Computed values

crystal, symmetry, theory, formation energy from the elements [eV/atom]
La2Pd2S5, Amm2, r²SCAN+rVV10, -1.57
GaMn, I4_1/amd, r²SCAN, -0.21
CuNi4Pd3, P4/mmm, r²SCAN, 0.00
AgI2In, P-42_1m, r²SCAN+rVV10, -0.28
MnN2Ta, Cm, r²SCAN, -0.93
Ba2CuTaTe5, P-1, r²SCAN, -1.03
Hf2TeO6, I4/mmm, r²SCAN+rVV10, -2.77
Al2Ni2O5, P2_1/m, r²SCAN+U, -2.41
MnN2, Pa-3, r²SCAN, -0.19
ScPt2Ga, Fm-3m, r²SCAN, -1.01
Al3GaNi3, Ia-3d, r²SCAN, -0.59
HHfMnSi, P4/nmm, r²SCAN, -0.56
AgTiNS, Pmmn, r²SCANh, -1.09
C3CaZr5, P3m1, r²SCAN, -0.65
As2LaLiSr, P6_3mc, r²SCAN+rVV10, -1.44
CuIn2N5Si2, Aea2, r²SCAN, -0.53
Ba3P4Sb2, P2_1/c, r²SCAN, -0.90
Hf3S8Sr2, C2/m, r²SCAN+rVV10, -2.02
TlCuFe2Se2S2, I-4m2, r²SCAN, -0.44
FeS5Y2, P2_1, r²SCAN+rVV10, -1.57
YCrMoN4, P2/m, r²SCAN, -0.80
BiF3Sc2, I4mm, r²SCAN+rVV10, -3.10
BFeSe3, C2/m, r²SCAN+rVV10, -0.16
O4RuY, P2_1/c, r²SCAN, -2.30